Crystal, Space group, System, Method, Remark, Result
K3BS3, "P2_1/c, No. 14", for T = 300 K, r2SCAN+rVV10, -, intragrain lattice thermal conductivity along a for a grain size of 100 nm 0.58 W/m-K; phonon thermal conductivity in the b direction inside one 100 nm grain 0.65 W/m-K; intragranular κ_lat along the c axis (grain size 100 nm) 0.59 W/m-K
Rb3ZnBr5, "Pnma, No. 62", -, r2SCAN+rVV10, -, "rms displacement of Rb along the a axis at 298 K 0.188 Å; rms displacement of Rb along the b axis at 298 K 0.162 Å; root mean square atomic displacement (Rb, ∥ c, 298 K) 0.184 Å; rms displacement of Zn along the a axis at 298 K 0.152 Å; rms displacement of Zn along the b axis at 298 K 0.141 Å; root mean square atomic displacement (Zn, ∥ c, 298 K) 0.156 Å"
Sc2Se3, Immm, at 300 K, r²SCAN, -, 100 × F_cubic/F_harmonic at classical thermal displacements 18; percentage of the inverse lifetime of heat-carrying phonons due to four-phonon collisions 9; coherences' conductivity κC as a percentage of total lattice thermal conductivity 2
LiCa4B3N6, "Im-3m, No. 229", -, HSE, -, high-frequency relative permittivity 3.92; real part of the refractive index 1.98; birefringence 0.000; normal-incidence reflectance below the band gap 0.108; electronic contribution to the polarizability 20.9 Å³ per formula unit
copper aluminum ditelluride, "Pm, No. 6", free carriers (electrons), r2SCAN + SOC, "The undoped crystal's own electrons and holes change the coefficient by 10 μV/K or more up to 10¹⁸ per cm³ at 900 K, and the second set's often at heavier doping and lower temperature too. Those values hang on the gap, and on giving electrons and holes the same relaxation time. r2SCAN usually makes a gap too narrow. HSE06 gives these bands a gap of 1.30 eV", "Seebeck coefficient (1e+18 cm⁻³ doping, 300 K) -466 μV K⁻¹; Seebeck coefficient (1e+19 cm⁻³ doping, 300 K) -273 μV K⁻¹; Seebeck coefficient (1e+20 cm⁻³ doping, 300 K) -110 μV K⁻¹; Seebeck coefficient (1e+21 cm⁻³ doping, 300 K) -37 μV K⁻¹"
hafnium selenite, "P2_1/c, No. 14", free carriers (electrons), HSE06 + SOC, -, maximum PF/τ at 300 K with a Seebeck coefficient of at least 100 μV/K in magnitude 8.2 ×10¹⁰ W/(m K² s)
LiTi3S6, "P-3m1, No. 164", -, r2SCAN+rVV10, -, frequency-pressure slope of the highest phonon mode 5.0 cm-1/GPa; Grüneisen parameter γi of the highest-wavenumber mode 0.49; min. Grüneisen γ (modes ≥ 50 cm-1) 0.47; bulk modulus 43 GPa
Ag2Zn2TeO6, "C2/m, No. 12", -, r²SCAN, -, Fröhlich polaron constant α of conduction electrons 1.39; polaron binding energy for electrons 77 meV; electron polaron effective mass 0.58 m0; Fröhlich polaron coupling constant for holes 2.79; polaron binding energy Ep (holes) 158 meV; effective mass of the hole polaron 3.3 m0